| Crystal | Space group | Case | Functional | Theoretical widest gap near the Fermi level [eV] | Theoretical gap between filled and empty levels [eV] |
|---|---|---|---|---|---|
| AlB2N2P | Cm | neutral vacant aluminum site (Va(Al)), 36-atom supercell | PBE+D3(BJ) | 0.276 | 0.000 |
| orthorhombic lanthanum tantalate | - | molybdenum on the tantalum site (Mo(Ta)), 1 in every 4 substituted | r2SCAN | 2.058 | 0.499 |